Calculated properties

Q: What does r2SCAN molecular dynamics give for one impact of a neutral 5 eV F atom on free monolayer of h-BN (incident along the normal, aimed at a point 0.1 Å from the highest B atom, on a line that passes 0.10 Å from B at the top and 1.38 Å from N at the top, slab at 0 K) (remark: one trajectory, not a mean)?
A: The F projectile depth at deepest penetration (from the topmost host atom, positive downward) is -1.23 angstrom, the distance of closest approach between the projectile and any B atom is 1.07 angstrom, the distance of closest approach between the projectile and any N atom is 1.92 angstrom, the maximum recoil energy of any B target atom is 3.13 eV and the maximum recoil energy of any N target atom is 0.81 eV.